Computed values

Q: What does DFT-PBE give for α-LiBi?
A: The computed band-gap energy is 0.00 eV.
In experiments on it, the band gap is 0 eV (α, L1_0, a metal, no gap).